Computed values

## non-crystalline SiO2 with free OH at an areal density of 1.4 nm⁻², etch step (*O)2SiF2 + HF(g) + NH3(g) → (*O)SiF3 + *OH + NH3(g) (HF breaking the Si-O back bond, with NH3 as the proton's relay; once the site has reacted with 1 HF), 1.45 nm² slab cell, reaction at the Si with starting bonds of 1.58 and 1.58 Å to F and 1.59 and 1.61 Å to O, of which the 1.59 Å one is cleaved
r2SCAN+rVV10 results
remark: one patch of a glass that a learned potential made; one site of one small amorphous model; the surface is metastable, as it has a lower form
zero-point correction to the co-adsorption energy of both molecules before reaction: 0.16 eV